Calculated properties

RPBE on r2SCAN geometries predicts that niobium interstitial in amorphous Cu50Ta50 (inserted into the largest voids, then relaxed, average over sites) (remark: not checked against measurements; a learned potential made the glass) has a solution energy with bulk niobium as the reference state of 0.63 eV.
LC-ωPBE-D3(BJ)/SMD//B3LYP-D4 with no outer waters gives the aqueous conversion of [Ba(C10H12N2O8)(H2O)2]²⁻ (roughly dodecahedral, singlet, ligand bound by 2 amine N and 4 carboxyl O) to [Ba(C10H12N2O8)(H2O)3]²⁻ (capped square antiprismatic, singlet, ligand bound by 2 amine N and 4 carboxyl O) (balanced by liquid water; ligand, in any protonation state: ethylenediaminetetraacetate) (remark: not checked against measurements) a change in standard Gibbs free energy at 25 °C of 7.5 kJ mol⁻¹.
r2SCAN+rVV10 predicts that the reaction Zn-O-H* + SiCl4 → Zn-O-SiCl3* + HCl (next cycle's ligand exchange; following O-H* + ZnMe2 → O-ZnMe* + CH4 and then O-ZnMe* + H2O → O-Zn(OH)* + CH4; the grafted Zn is bonded to one O and one OH of the surface) on α-cristobalite SiO2(101) with 4.9 single silanols per nm² (1.63 nm² cell) has a position of the slab's highest filled level on the vacuum scale prior to the reaction step of -7.45 eV and a slab ε_LUMO referenced to the vacuum level (before reaction) of -1.85 eV.
r2SCAN molecular dynamics gives the recoil ejection of Al from the surface of clean Al(110) surface (0 K, 0.90 nm² cell, one trajectory: Al kicked outward along the normal with 5.462 eV, 11 Al-Al bonds to the surface, 1.28 Å below the topmost atom) a ΔE_pot(t = 65.33 fs) of 2.30 eV, a ΔE_pot(t = 75.57 fs) of 2.79 eV, a ΔE_pot(t = 89.58 fs) of 3.44 eV, a ΔE_pot(t = 106.39 fs) of 4.00 eV and a ΔE_pot(t = 123.64 fs) of 4.32 eV.
ωB97M-V/SMD//B3LYP-D4 predicts that the H3O⁺-assisted cleavage of the Si–N bond of SiF3-NHSiF3 (a Si3N4 model cluster) by HF in water (3 extra explicit H2O, [preassociated etchant] = 1 M, associative mechanism) (remark: this method missed its lab check) has a reactant complex (RC) electronic energy relative to infinitely separated reactants of -30.8 kJ mol⁻¹, an electronic energy change from the isolated reactants to the first TS (silicon–fluorine bond formation and hydrogen transfer) of -30.1 kJ mol⁻¹, an electronic energy of INT1 (adduct) relative to the isolated reactants of -76.6 kJ mol⁻¹, a TS2 electronic energy (H transfer, vs. free reactants) of -44.7 kJ mol⁻¹, a ΔEel(separated reactants → adduct IM2) of -74.3 kJ mol⁻¹ and a TS3 electronic energy (Si-N bond breaks, vs. free reactants) of -62.9 kJ mol⁻¹.
HSE06 on r2SCAN+rVV10 geometries predicts that polar orthorhombic (Pca21) ZrO2 with Ga on 6.25% of the cation sites and compensating vacancies on 1.56% of the O sites ((001) epitaxial film, biaxial strain of -1%, alloy modelled by one Zr30Ga2O63 SQS, spatially uniform switching via a tetragonal structure) (remark: not checked against measurements; the reversed state isn't stable) has a barrier toward the tetragonal phase of 9.9 meV per formula unit.
ωB97M-V/SMD//B3LYP-D4 gives the aqueous cleavage of the Si-Si bond of SiF-Si at a corner of a ten-atom cage cut from silicon and capped with H, as on a (111) face (a cluster model of silicon) by F⁻ with NH4⁺ (3 extra explicit H2O, [preassociated etchant] = 1 M, associative mechanism) (remark: this method missed its lab check) a reactant complex (RC) electronic energy relative to infinitely separated reactants of -28.7 kJ mol⁻¹, an electronic energy of the first transition state (Si-F bond formation) relative to the separated reactants of -26.7 kJ mol⁻¹, an electronic energy of INT1 (adduct) relative to the isolated reactants of -39.0 kJ mol⁻¹, an electronic energy of the second transition state relative to the separated reactants (Si-O forms and Si-Si breaks) of 16.5 kJ/mol, a ΔE_elec of INT2 (bond broken, new group on the center) vs. separated reactants of 2.8 kJ mol⁻¹ and an electronic energy ΔE of the third TS (transfer of H) measured from the isolated reactants of 15.0 kJ mol⁻¹.
r2SCAN gives an O atom (neighbours Zn at 1.95 Å (which has 4 O), In at 2.11 Å (6 O), In at 2.14 Å (6 O); 3.74 Å from the defect) at an O vacancy with one H 2.7 Å away (charge -1; as H on metal; the missing O was bonded to 4 Zn; the metals nearest to the vacant site are Zn at 1.6 Å, Zn at 1.7 Å, Zn at 1.7 Å, Zn at 2.8 Å and Zn at 3.1 Å) in amorphous ternary oxide containing indium and zinc in a mole ratio of 1 to 5 (remark: not checked against measurements; a learned potential made the glass; metals trap two of the electrons, and in HSE06 such forms are almost never as stable as charge +1; without the cell's charged background, about 0.2 eV higher per unit of positive charge; with the core hole its sign may differ) an O 1s binding energy shift in the initial-state approximation, relative to the O mean in the pristine film of -0.36 eV and a defect-induced initial-state shift in the O 1s binding energy of the same atom of -0.67 eV.
HSE06 on r2SCAN+rVV10 geometries gives rock salt Al0.75Sc0.25N with Zn on 4.17% of the cation sites and Zr on 4.17% of the cation sites (stress-free, one quasi-random Al32Sc12Zr2Zn2N48 cell) (remark: not checked against measurements) a VBM position with the wurtzite VBM as zero, anion-aligned of 0.75 eV and a lowest unoccupied level relative to that of the wurtzite phase, aligned at the anions of -0.50 eV.
LAK on r2SCAN geometries predicts that an O atom (bonded to 1 In and 2 Ga; 3.21 Å from the defect) at interstitial H (charge -1; as a hydroxyl; nearest metals Ga at 2.4 Å, Zn at 2.5 Å, Ga at 2.8 Å, In at 2.8 Å and Zn at 3.0 Å) in amorphous In-Ga-Zn oxide (In:Ga:Zn = 1:4:1) (remark: such values missed their lab check; a learned potential made the glass; metals trap two of the electrons, and in HSE06 such forms are almost never as stable as charge +1) has a C_Q (e²qQ/h) of ¹⁷O of 4.83 MHz.
r2SCAN on HSE06 geometries predicts that Co_Si in sinoite (disilicon dinitride oxide) (q = +1, S = 3, approximate C1 symmetry) has a total net spin on cobalt atoms of 3.04 electrons, a total net spin on nitrogen atoms of 2.33 electrons, a total net spin on oxygen atoms of 0.55 electrons and a total net spin on silicon atoms of 0.08 electrons.
ωB97X-D3(BJ) predicts that the product complex of the gas-phase abstraction WO2Cl2 + SiCl3 → WO2Cl + SiCl4 (doublet) has a molar entropy at 298 K and 1 bar referenced to the isolated reactants of -154.2 J/(mol K), a total Hirshfeld charge of the reactant 1 fragment of -0.26 e and a net unpaired spin population on the atoms from the first reactant of 0.95.
harmonic transition-state theory on RPBE//rev-vdW-DF2 gives the cleavage of N2H4* into NH2NH* and H* on the (0001) face of ruthenium predosed with 1.9 chd per square nanometre (1.59 nm² cell, chd: 1,3-cyclohexadiene) (remark: any barrier to entering the layer is left out) a log10 of the reactive sticking probability at 300 °C, assuming no blocking by the layer of -7.3.
rev-vdW-DF2 gives the band of the bend of OH bonded to two Zr (the highest in wavenumber of 4 such; one mode per cell) at the reacting site after the step O-H* + MoO2Cl2 → O-MoO2Cl* + HCl on hydroxylated monoclinic ZrO2(001), with 7.5 bridging OH per nm² (1.1 nm² cell) (remark: such values missed their lab check in r2SCAN+rVV10; the product may have lower forms) a harmonic wavenumber of 1138 cm^-1.
rev-vdW-DF2 gives the reaction Ni(tmeda)(C2H4)Cl* → Ni(tmeda)Cl* + C2H4* on Al-terminated Ni2Al3(10-11) (tmeda: tetramethylethylenediamine) (remark: the saddle has no imaginary mode on a rigid slab) a length of the breaking Ni-C bond in the transition state of 2.64 Å, a transition-state net Bader charge of the adsorbate of -3.16 e and a zero-point energy correction to the forward activation energy of -0.01 eV.
ωB97M-V/SMD//B3LYP-D4 predicts that the H2SO4-assisted Si(NHSiH3)2F-NHSiH3 + H2O reaction (aqueous Si–N cleavage, silicon nitride cluster model) (3 extra explicit H2O, [preassociated etchant] = 1 M, associative mechanism) (remark: this method missed its lab check; the change with temperature is unreliable; another of the molecules may react from a side branch more easily; ωB97M-V's Si-N barriers are far below those from measured etch rates) has a Gibbs energy of activation at 80 °C taken as the largest increase from the reactants or any preceding minimum on or off the reaction path of 44.8 kJ mol⁻¹, a log10 of the Eyring rate constant per bond (s⁻¹) at 80 °C and 1 M preassociated etchant of 6.2, a Gibbs energy of activation at 160 °C taken as the largest increase from the reactants or any preceding minimum on or off the reaction path of 61.1 kJ mol⁻¹ and a log10 of the Eyring rate constant per bond (s⁻¹) at 160 °C and 1 M preassociated etchant of 5.6.